First-principles data

[r2SCAN meta-GGA] Sc6Sn2O (P-3m1): volume = 19.8 Å³ per atom
[HSE06 hybrid DFT] epsilon′-FeH(11-20), 3.9 Å thick film (remark: doubtful: it includes the strain energy of another functional's geometry): surface energy = 1.51 J/m²
[HSE06 hybrid DFT] cubic VIrCoAl (No. 216): net moment = 0.50 μB per atom
[HSEsol] orthorhombic ordered In₀.₅Al₀.₅N(010) (No. 33), 13.3 Å thick film: calculated smallest direct gap = 2.472 eV [experiment: In0.5Al0.5N (alloy, wurtzite, P63mc): optical gap 2.56 eV (film, sputtered on sapphire, degenerate n-type 10^20-10^21 cm-3, Burstein-Moss shifted)]
[PET-OMat-S (machine-learned potential)] hexagonal Sc₂Fe₃Al (No. 194): shear modulus (Hill average) = 56.38 GPa, Young's modulus (Hill average) = 140.5 GPa, elastic constant C11 = 179.4 GPa, elastic constant C12 = 46.51 GPa, elastic constant C13 = 49.15 GPa, elastic constant C33 = 181.0 GPa
[BEEF-vdW] tetragonal Ni₆Zn₂C (No. 123), P_{C} defect, substitution level 1/4: density of states within about 0.4 eV of the Fermi level = 0.663 states/eV per atom
[HSE06 hybrid DFT] tetragonal ordered Cd₀.₂Hg₀.₄Zn₀.₄Te(100) (No. 119), 4.5 Å thick film: surface energy = 0.15 J/m²
[MACE-MPA-0 (machine-learned potential)] triclinic InAl₅P₂BiAs₃ (No. 1): energy of formation = -0.34 eV per atom
[r²SCAN-L] pyrite-type SiN₂: calculated widest gap near the Fermi level = 5.613 eV, calculated gap between filled and empty levels = 5.613 eV
[DFT (PBEsol)] trigonal CaIr₂O₆(10-11) (No. 162), 9.9 Å thick film: work function = 5.24 eV
[MACE-MPA-0 (machine-learned potential)] hexagonal ordered Hf₀.₅Zr₀.₅B₂ (No. 191): energy of formation = -1.01 eV per atom
[r2SCAN meta-GGA] PtPd9Au2 (P4/mmm), In substituting for Pd (site 2 of 4), 1 in 18: density of states within about 0.4 eV of the Fermi level = 1.224 states/eV per atom